Calculated properties

crystal, space group, system, theory, remark, result
SiON wet-etch step in which H3PO4 and H3O⁺ jointly cleave the Si-O bond of the model cluster Si(NH2)3-OSiH3 in water, -, "3 further explicit waters, etchant at 1 mol/L, its parts already together, associative path", ωB97M-V/SMD//B3LYP-D4, this method missed its lab check, Gibbs free energy change for forming the third intermediate (adduct) from the isolated reactants at 25 °C -140.0 kJ/mol; ΔG(separated reactants → TS4) at 25 °C (H transfer with Si–O bond breaking) -63.4 kJ/mol; Gibbs free energy of the product complex relative to the separated reactants at 25 °C -82.2 kJ/mol
NbSi2, P6_222, Ag substituting for Si, PBEsol on r2SCAN geometries, not checked against measurements, "Ag impurity formation energy, referenced to bulk Ag and bulk Si 2.23 eV"
cubic Y2O3, Ia-3, "Sc substituting for Y, in its lowest form at each charge", DFT-HSE06, not checked against measurements, "relaxation volume of the defect with charge +1, electron chemical potential at the VBM -5.9 Å³; relaxation volume ΔV_rel of the +1 charge state, Fermi energy at the conduction band edge -1.3 Å³"
polar orthorhombic ZrO2 (space group Pca2_1) with 6.25% of the cations replaced by V and 3.12% of the anions replaced by N, -, "stress-free, one quasi-random Zr30V2O62N2 cell, single domain, axis 1 the long one and 3 along the polarization as counted from fluorite", DFT-r2SCAN, not checked against measurements, piezoelectric charge constant d31 -7.8 pm/V; piezoelectric charge constant d32 -2.9 pm/V; piezoelectric charge constant d15 -7.5 pm/V; piezoelectric charge constant d24 9.6 pm/V
surface reaction HCHO(ads) → HCO(ads) + H(ads) on Cp-covered Ru(0001) (1.9 Cp nm⁻²), -, 1.59 nm² cell, RPBE//rev-vdW-DF2, a reactant or product has no intact minimum, barrier height from the adsorbed reactant to the transition state 0.08 eV
"Si(100)-(2×1), with one H on each dimer atom", -, "gain peak (mostly the antisymmetric C-H stretch of CH3 bonded to C) in the infrared difference spectrum (after less before, reacting groups only, field normal to the surface, 20 cm-1 line width) of the step Si-H* + Ru(EtCp)(dmpd) → Si-Ru(EtCp)* + Hdmpd (dmpd = 2,4-dimethylpentadienyl), 1.2 nm² cell", r2SCAN+rVV10, the product may have lower forms, wave number (harmonic) 3087 1/cm
HCOOH(ads) → COOH(ads) + H(ads) on Mo(110) at a CH2CHCHCH2 precoverage of 1.8 nm⁻², -, 1.12 nm² cell, r2SCAN+rVV10//rev-vdW-DF2, "the same calculation in rev-vdW-DF2 missed its lab check on clean surfaces' barriers; the layer has a lower arrangement that the search missed; the barrier may be too high, as the path starts above the reactants' lowest state", "barrier height from the adsorbed reactant to the transition state 0.30 eV; reverse reaction barrier with respect to separately adsorbed products 1.10 eV; transition-state energy relative to that on the clean surface, both referenced to the gas phase -0.04 eV"
bare Pt(111), -, "surface Pt atom (bonded to 9 Pt, and to Cl of the adsorbate; level with the adsorbate-free surface's top heavy atom; one of 6 alike) beside the adsorbed product of the step SiH2Cl* → SiH2* + Cl* (earlier: SiH2Cl2 dissociates at its bond to Cl), coverage 0.94 per nm²", r2SCAN ΔSCF on r2SCAN+rVV10 geometries, "its lab check passed, but had no case like this; the program warned about the relaxation's electronic state; the product may have lower forms", Pt 4f7/2 core-level binding energy relative to EF (calibrated against one experimental peak) 70.97 eV; Pt 4f7/2 binding energy shift relative to the substrate peak -0.09 eV; initial-state contribution to the Pt 4f7/2 core-level shift relative to the substrate peak -0.19 eV; final-state term of ΔEB(Pt 4f7/2) relative to the substrate peak 0.10 eV
hydroxylated beta-phase Ga2O3(010) carrying 5.8 on-top OH and 5.8 bridging OH per nm², -, "etch step *Ga + *OH + HI(g) → *Ga-I + H2O(g) (HI turning OH into H2O), 1.37 nm² cell", r2SCAN+rVV10, not checked against measurements; a barrierless path may exist; a higher saddle may lie on the way; the saddle covers only a later part of the step, forward barrier from the starting geometry of the path 0.24 eV; energy of the transition state with respect to the infinitely separated reactants -1.00 eV
In-Ga-O in the amorphous phase (In:Ga at. ratio 1:5), -, "O atom (bonded to 1 In and 2 Ga; 1.76 Å from the defect) at interstitial H (charge +1; as a hydroxyl; nearest metals Ga at 2.3 Å, Ga at 2.5 Å, Ga at 2.7 Å, In at 2.9 Å and In at 3.1 Å)", DFT-r2SCAN, such values missed their lab check; a learned potential made the glass, C_Q (e²qQ/h) of ¹⁷O 4.14 MHz; asymmetry ηQ of the quadrupole coupling tensor 0.48
RhSi, Pnma, "Ar hopping between interstitial positions, at rest Ar takes a site of Si and pushes that atom out, in the fastest direction, along [010]", r2SCAN+rVV10 + harmonic transition-state theory on rescaled r2SCAN geometries and vibrations, "not checked against measurements; the small cell strains the interstitial, raising its energy; the small cell strains the saddle, raising its energy; one saddle of the network is mostly a move of host atoms, with an assumed prefactor; a lower path may have been missed; most of the impurity would be trapped at vacancies, so a measured diffusivity would be lower", log₁₀[D(100 °C)/(m² s⁻¹)] -27.7; log₁₀[D(400 °C)/(m² s⁻¹)] -18.4; log₁₀[D(800 °C)/(m² s⁻¹)] -14.1; Arrhenius activation energy Ea of diffusion at 400 °C 1.54 eV; base-10 logarithm of the Arrhenius prefactor for diffusion in m²/s at 400 °C -6.8
gas-phase dissociative electron attachment e⁻ + SeMe(NiPr2) → Se(NiPr2) + CH3⁻, -, -, ωB97M-V//ωB97X-D3(BJ), not checked against measurements, thermodynamic energy threshold E_thr at 0 K 2.08 eV
HfZrO4, Pc, "defect pair of Y substituting for Hf and W substituting for Hf, an ordered alloy, in its lowest form at each charge", DFT-HSE06, not checked against measurements, "relaxation volume of the defect with charge -1, electron chemical potential at the VBM 4.5 Å³; relaxation volume ΔV_rel of the -1 charge state, Fermi energy at the conduction band edge 2.8 Å³"
amorphous In-Zn oxide (In:Zn = 2:1), -, "O atom (bonded to 3 In and 1 Zn; 3.92 Å from the defect) at an O vacancy holding two H (charge 0; as two H on metals; the missing O was bonded to 4 In; nearest metals In at 2.1 Å, In at 2.3 Å, In at 2.4 Å, In at 2.8 Å and Zn at 3.7 Å)", DFT-r2SCAN, "such values missed their lab check; a learned potential made the glass; the sign means little, as η is near 1", C_Q (e²qQ/h) of ¹⁷O -3.18 MHz; asymmetry ηQ of the quadrupole coupling tensor 1
4H-SiC, -, "defect pair of Ti substituting for Si and Sc substituting for Si, 4H polytype, charge 0, spin 1/2, on the quasi-cubic site of Si and the quasi-cubic site of Si, about C1 symmetry, nucleus: C with 4 Si at 1.90 to 1.93 Å, 3.19 Å from the atom with the most spin", DFT-HSE06, -, "isotropic HFCC for ¹³C 5.24 MHz; dipolar part of the ¹³C hyperfine interaction, (A∥ − A_iso)/2 3.25 MHz; ∫(ρ↑ − ρ↓) dV over the atom's Voronoi cell 0.028 electrons; s-orbital spin population in the atom's PAW sphere 0.001 electrons; site-projected net spin of p character (PAW sphere) 0.017 electrons"
gas-phase dissociative ionization e⁻ + Ti(OMe)4(AsH3) → Ti(OMe)4⁺ + AsH3 + 2 e⁻, -, -, PBE0-D3(BJ)//ωB97X-D3(BJ), not checked against measurements, thermodynamic energy threshold E_thr at 0 K 8.80 eV